First-principles data

Q: What does r2SCAN give for the cobalt nickel silicide Co2NiSi [I-4m2]?
A: The ⟨q_Bader⟩(Co) is -0.02 e, the ⟨q_Bader⟩(Ni) is -0.24 e and the ⟨q_Bader⟩(Si) is 0.29 e.

Q: What does r2SCAN give for CrRh4Pt intermetallic [Pmmm]?
A: The ⟨q_Bader⟩(Cr) is 0.93 e, the ⟨q_Bader⟩(Rh) is -0.16 e and the ⟨q_Bader⟩(Pt) is -0.29 e.

Q: What does r2SCAN give for the lithium terbium bismuth sulfide Li4Tb3BiS8 [R-3m]?
A: The ⟨q_Bader⟩(Li) is 0.91 e, the ⟨q_Bader⟩(Tb) is 1.95 e, the ⟨q_Bader⟩(Bi) is 1.39 e and the ⟨q_Bader⟩(S) is -1.36 e.

Q: What does r2SCAN give for BaPt2Ga4 intermetallic [Immm]?
A: The ⟨q_Bader⟩(Ba) is 1.21 e, the ⟨q_Bader⟩(Pt) is -1.18 e and the ⟨q_Bader⟩(Ga) is 0.28 e.